{"compound": "the third transition state in the aqueous cleavage of the Zr-O bond of Zr(OH)3-OZr(OH)3 (a cluster model of ZrO2) by H3PO4", "system": "no further explicit waters, etchant at 1 mol/L, a path on which the metal first binds the new group; at this point: H transfer", "method": "B3LYP-D4/C-PCM", "Zr-O distance (bond to the leaving group) [Å]": 2.129, "magnitude of the imaginary frequency [cm-1]": 456}